First-principles data

hydroxylated m-ZrO<sub>2</sub>(-111), bridging OH coverage 4.5 nm⁻², tricarbonyl(trimethylenemethane)ruthenium adsorbed on a full inhibitor layer of acetic acid (bound by AcOH + OH* → C2H3O2* + H2O; 4.5 per nm²), less one molecule per cell,, slab cell with a surface area of 1.33 nm² / optB88-vdW//r2SCAN+rVV10 (remark: not checked against measurements) / adsorption energy for molecular (undissociated) adsorption, negative if favorable -1.04 eV
tantalum diboride (space group P6/mmm, no. 191), migration of the H interstitial, ∥ [001], direction of lowest diffusivity, no quantum tunneling / r2SCAN+rVV10 + harmonic transition-state theory on rescaled r2SCAN geometries and vibrations (remark: not checked against measurements; the real crystal is probably full of vacancies, unlike this ideal one; most of the impurity would be trapped at vacancies, so a measured diffusivity would be lower) / log10 diffusivity (m²/s, T = 100 °C) -21.9 / log10 diffusivity (m²/s, T = 400 °C) -14.7 / log10 diffusivity (m²/s, T = 800 °C) -11.3 / apparent activation energy of the diffusion coefficient at 400 °C 1.20 eV / log10 D<sub>0</sub> (D<sub>0</sub> in m²/s, T = 400 °C) -5.7
amorphous In-Ga-Zn oxide (In:Ga:Zn = 1:3:6), Zn atom (bonded to 4 O; 3.00 Å from the defect) at an O vacancy (charge 0; the missing O was bonded to 1 In and 2 Zn; nearest metals Zn at 1.6 Å, Zn at 1.7 Å, In at 1.9 Å, Zn at 3.0 Å and Zn at 3.0 Å) / LAK on r2SCAN geometries (remark: such values missed their lab check; a learned potential made the glass) / electric quadrupole interaction constant C_Q(⁶⁷Zn) -16.5 MHz
amorphous indium-gallium oxide (2:1 In:Ga), In atom (neighbours O at 2.04, 2.08, 2.16 and 2.51 Å; nearest metal In at 3.10 Å; 1.86 Å from the defect) with the most spin in its sphere at an O vacancy (charge +1; the missing O was bonded to 3 In and 1 Ga; nearest metals In at 1.9 Å, In at 2.1 Å, Ga at 2.2 Å, In at 2.7 Å and Ga at 3.3 Å) / r2SCAN (remark: not checked against measurements; a learned potential made the glass; this method's Ga and In couplings were 30 to 70% too small in two measured radicals; the isotropic part lacks core polarization; this form is never the stable one in HSE06) / A<sub>iso</sub>(¹¹⁵In) 3493 MHz / smallest-magnitude principal value of the ¹¹⁵In hyperfine tensor 3402 MHz / principal hyperfine parameter A<sub>ii</sub> of ¹¹⁵In (second largest in magnitude) 3408 MHz / ¹¹⁵In hyperfine coupling tensor principal component (largest in magnitude) 3668 MHz
3C-carborundum (space group F-43m, no. 216), substitutional Be on the Si site (Be<sub>Si</sub>), 1 × 10²⁰ cm⁻³ defects in the -1 charge state, 1 unpaired electron each, excluding scattering by free carriers / HSE06 (partly with r2SCAN force constants) + T-matrix and Boltzmann transport (remark: the same calculation in r2SCAN missed its lab check on dopants that give free carriers; the defect's scattering is probably a little low; leaves out scattering by the defect's spin or reorientation; may not be converged in the phonon mesh; from a small supercell, whose images affect the defect strongly) / lattice contribution to the thermal conductivity at 200 K 446 W/m·K / lattice contribution to the thermal conductivity at 400 K 230 W/m·K / lattice contribution to the thermal conductivity at 600 K 159 W/m·K
carbon (space group Fd-3m, no. 227), Shockley partial of 90° character, Burgers vector 1/6⟨112⟩, line along ⟨110⟩, glide plane (111), core structure: glide set, with the double-period reconstruction, dipole array with cores 12 Å apart / r2SCAN (remark: not checked against measurements) / dislocation core energy per unit length (core radius r<sub>c</sub> = b) 0.586 eV/Å / E<sub>core</sub> + E<sub>el</sub> + E<sub>SF</sub> per unit length of dislocation 1.998 eV/Å / elastic energy prefactor Kb²/(4π) of the dislocation line 0.618 eV/Å / dislocation excess volume per unit length 1.1 Å³/Å
initially bare TiN(100), after replacing 1.4 N per nm² by 2 O each, removal of one surface atom as TiO2(g), 0.71 nm² cell / RPBE//r2SCAN+rVV10 (remark: not checked against measurements; a rebuilt layer, which a real surface needn't reach; an upper bound) / lowest-energy removal cost among the sites examined, any ligands taken off the surface 6.81 eV
the third intermediate in the aqueous cleavage of the Si-O bond of SiF3-OSi(NH2)3 (a cluster model of silicon oxynitride) by water (helped by H3PO4), 3 further explicit waters, etchant at 1 mol/L, associative path; at this point: adduct / B3LYP-D4/C-PCM / r(Si–O_leaving) 1.782 Å
Mo/W<sub>2</sub>B/Mo trilayer of bcc Mo(110) and approximately 10 Å of W<sub>2</sub>B quenched from the melt, lowest total energy among 3 small samples, stack order bottom → top, close-packed rows aligned parallel / PBEsol (remark: the same calculation in r2SCAN missed its lab check; a learned potential made the glass) / rigid work of separation at the weakest rigid cut 6.22 J/m^2 / relaxed work of separation at the weakest rigid cut 5.82 J/m^2 / unrelaxed separation work between the underlying Mo and the W<sub>2</sub>B 6.18 J/m^2 / rigid W<sub>sep</sub> of the interface between W<sub>2</sub>B and upper Mo 6.89 J/m^2
a-In-Zn-O (In:Zn = 1:1) containing an H_i defect / r2SCAN (remark: a learned potential made the glass; not checked against measurements; the RPA puts such levels lower in energy) / standard deviation σ over samples of the transition energy level ε(+1/-1), based on the energetically preferred site of each charge state, with q = -1 limited to hydride geometries 0.13 eV
alpha-trisilicon tetranitride (space group P31c, no. 159), substitutional vanadium on the Si site, Wyckoff position 6c, coordinated by 4 N at an average distance of 1.74 Å / HSE06 (remark: less sure for a partly filled d or f shell; the carriers may be the host's own; a charge may not be stable; the host's gap may be too narrow; this method missed its lab check) / charge-state transition level (−/2−) referenced to the VBM 5.60 eV / charge-state transition level (−/2−) under the CBM 0.53 eV
disilicon dinitride oxide (space group Cmc2<sub>1</sub>, no. 36), substitutional C on the N site (C<sub>N</sub>), charge 0, spin 1/2, about C1 symmetry, nucleus: O with 2 Si at 1.62 Å, 2.76 Å from the atom with the most spin / HSE06 / smallest-magnitude principal value of the ¹⁷O hyperfine tensor -15.8 MHz / intermediate-magnitude principal value of the ¹⁷O hyperfine tensor -15.9 MHz / ¹⁷O HFC principal value A<sub>ii</sub> (greatest in magnitude) -25.3 MHz / core-polarization contribution to the ¹⁷O isotropic hyperfine coupling constant 2.09 MHz
a-SiO<sub>2</sub> (normal density, bond-switching model), one Ar atom / rev-vdW-DF2 on r2SCAN+rVV10 geometries (remark: not checked against measurements; the glass is a bond-switching model) / E<sub>sol</sub> (most stable site, vs. free gas, < 0 if bound, median of 5 cells) -0.22 eV
elementary step CH<sub>3</sub>C(CH)CH<sub>3</sub>* + * → CH<sub>3</sub>C(C)CH<sub>3</sub>* + H* on Mo(110) / rev-vdW-DF2 / stretched C-H bond length in the TS geometry (bond breaking) 1.67 Å / imaginary frequency of the transition state (magnitude, rigid slab) 849 1/cm / net QTAIM charge on the adsorbate in the transition state -0.99 e / E<sub>ZPE</sub>(TS) − E<sub>ZPE</sub>(IS) -0.12 eV
unpassivated Ru(0001) surface, reaction WF4* → WF3* + F* (further dissociation; following WF6 → WF5* + F* and then WF5* → WF4* + F*; the grafted W is bonded to three Ru of the surface), lateral cell area of 1.01 nm² / transition-state theory on RPBE//r2SCAN+rVV10 (remark: not checked against measurements) / log10 of the rate constant in s⁻¹ at 100 °C -3.3 / log10 of the rate constant in s⁻¹ at 200 °C 0.2 / log10 of the rate constant in s⁻¹ at 300 °C 2.5 / log10 of the rate constant in s⁻¹ at 400 °C 4.1
CH<sub>3</sub>CHCH<sub>3</sub>(ads) → CH<sub>3</sub>CHCH<sub>2</sub>(ads) + H(ads) on Si-terminated C54-phase TiSi<sub>2</sub>(111) / harmonic transition-state theory on r2SCAN+rVV10//rev-vdW-DF2 (remark: the same calculation in rev-vdW-DF2 missed its lab check on barriers) / log10(k<sub>1</sub>/s⁻¹), forward step, T = 200 °C -1.5 / log10(k<sub>1</sub>/s⁻¹), forward step, T = 300 °C 0.9 / log10(k<sub>1</sub>/s⁻¹), forward step, T = 400 °C 2.6 / log10 k<sub>b</sub> (s⁻¹ per site, unit coverages) at 300 °C 4.6